Calculated properties

At the r²SCAN+rVV10, for the best-conducting or the mean polarisation level, Y4P3S in I4/mmm shows a lowest plasmon energy for the most conductive or the average polarisation of 1.27 eV. According to r²SCAN, for the best-conducting or the mean polarisation, ZrNi3Ga2 in P6/mmm (remark: above a zero of ε1 at 2.59 eV that is too damped to count) has a lowest plasmon energy for the most conductive or the average polarisation of 15.87 eV. According to r²SCAN, for the best-conducting or the mean polarisation, Zr2CN in R-3m (remark: above a zero of ε1 at 2.04 eV that is too damped to count) has a lowest plasmon energy for the most conductive or the average polarisation of 15.47 eV. At the PBEsol, for the best-conducting or the mean polarisation level, Sc4RhIn in F-43m (wavelength: 633, thickness: 10) (remark: above a zero of ε1 at 0.51 eV that is too damped to count) shows a lowest plasmon energy for the most conductive or the average polarisation of 12.48 eV. According to r²SCAN, for the best-conducting or the mean polarisation, HgCd4 in I4/mmm has a lowest plasmon energy for the most conductive or the average polarisation of 8.01 eV. According to r²SCAN, for the best-conducting or the mean polarisation, Hf2Si in I4/mcm (remark: above a zero of ε1 at 2.16 eV that is too damped to count) has a lowest plasmon energy for the most conductive or the average polarisation of 18.70 eV. According to r²SCAN+rVV10, for the best-conducting or the mean polarisation, Ca6Zn2In in Immm (remark: above a zero of ε1 at 0.57 eV that is too damped to count) has a lowest plasmon energy for the most conductive or the average polarisation of 10.19 eV. According to r²SCAN, for the best-conducting or the mean polarisation, SmCuAl in P-62m (remark: above a zero of ε1 at 1.19 eV that is too damped to count) has a lowest plasmon energy for the most conductive or the average polarisation of 13.98 eV. According to r²SCAN, for the best-conducting or the mean polarisation, CoGeSi in F-43m (remark: above a zero of ε1 at 1.70 eV that is too damped to count) has a lowest plasmon energy for the most conductive or the average polarisation of 20.02 eV. According to r²SCAN, for the best-conducting or the mean polarisation, Sc3SiTe2 in P-3m1 (remark: above a zero of ε1 at 0.84 eV that is too damped to count) has a lowest plasmon energy for the most conductive or the average polarisation of 16.39 eV. According to r²SCAN, for the best-conducting or the mean polarisation, Li2AuSn in F-43m has a lowest plasmon energy for the most conductive or the average polarisation of 2.27 eV. According to r²SCAN, for the best-conducting or the mean polarisation, Nb2SnC MAX phase in P63/mmc (remark: above a zero of ε1 at 2.01 eV that is too damped to count) has a lowest plasmon energy for the most conductive or the average polarisation of 18.49 eV.